DFT results

Q: What does GGA-PBE give for FeLaCa2O6 (space group R-3) (-2.4% biaxial strain in the (0001) plane)?
A: The volume is 13.1 Å³/atom.

Task: estimate the WC result for tetragonal barium metatitanate.
Answer: calculated smallest direct gap 2.223 eV
In experiments on it, the smallest direct gap is 3.05 eV (298 K, optical absorption).